Simulation summary

crystal	symmetry	method	remark	result
Cr₃V₃B₄	Amm2	r2SCAN meta-GGA	-	stiffness matrix element C11 553 GPa; stiffness matrix element C12 148 GPa; stiffness matrix element C13 148 GPa; stiffness matrix element C22 569 GPa; stiffness matrix element C23 176 GPa; stiffness matrix element C33 580 GPa
Rh₅LaP₂	Immm	r2SCAN meta-GGA	-	stiffness matrix element C11 258 GPa; stiffness matrix element C12 130 GPa; stiffness matrix element C13 129 GPa; stiffness matrix element C22 373 GPa; stiffness matrix element C23 158 GPa; stiffness matrix element C33 274 GPa
Ti₃Mn₅Ca₃Sr₅O₂₄	P1	r2SCAN+U	-	stiffness matrix element C44 115 GPa; stiffness matrix element C55 117 GPa; stiffness matrix element C66 115 GPa; stiffness matrix element C14 -0.3 GPa; stiffness matrix element C15 -1.7 GPa; stiffness matrix element C16 0.4 GPa
high-temperature germanium disulfide	-	r2SCAN+rVV10	-	stiffness matrix element C44 4.8 GPa; stiffness matrix element C55 5.0 GPa; stiffness matrix element C66 19.6 GPa; stiffness matrix element C15 -0.2 GPa; stiffness matrix element C25 1.3 GPa; stiffness matrix element C35 -0.1 GPa
Sc6RhGa5	Cmmm	r2SCAN meta-GGA	-	stiffness matrix element C44 61.9 GPa; stiffness matrix element C55 63.1 GPa; stiffness matrix element C66 15.9 GPa
Ca8Pt2Ga	C2/m	r2SCAN meta-GGA	elastically unstable	stiffness matrix element C46 -3.0 GPa
CuRuZr₄	Cmmm	r2SCAN meta-GGA	-	stiffness matrix element C11 197 GPa; stiffness matrix element C12 102 GPa; stiffness matrix element C13 100 GPa; stiffness matrix element C22 184 GPa; stiffness matrix element C23 99.6 GPa; stiffness matrix element C33 198 GPa
C18H22N4O8	P-1	r2SCAN+rVV10	-	stiffness matrix element C44 14.6 GPa; stiffness matrix element C55 10.8 GPa; stiffness matrix element C66 5.9 GPa; stiffness matrix element C14 -2.9 GPa; stiffness matrix element C15 10.7 GPa; stiffness matrix element C16 3.6 GPa
TiCl3	C2/c	r2SCAN+U+rVV10	-	stiffness matrix element C11 51.0 GPa; stiffness matrix element C12 16.7 GPa; stiffness matrix element C13 4.4 GPa; stiffness matrix element C22 46.5 GPa; stiffness matrix element C23 5.9 GPa; stiffness matrix element C33 25.6 GPa
Ga₈PtMg₂	P4/mmm	r2SCAN meta-GGA	-	stiffness matrix element C11 96.8 GPa; stiffness matrix element C12 43.4 GPa; stiffness matrix element C13 65.8 GPa; stiffness matrix element C33 87.1 GPa; stiffness matrix element C44 18.2 GPa; stiffness matrix element C66 3.9 GPa
Hf6Co16Si7	Fm-3m	r2SCAN meta-GGA	-	stiffness matrix element C11 391 GPa; stiffness matrix element C12 115 GPa; stiffness matrix element C44 122 GPa
C₂₆H₂₂N₆	P-1	r2SCAN+rVV10	-	stiffness matrix element C44 9.4 GPa; stiffness matrix element C55 8.5 GPa; stiffness matrix element C66 11.8 GPa; stiffness matrix element C14 2.7 GPa; stiffness matrix element C15 -0.9 GPa; stiffness matrix element C16 -3.1 GPa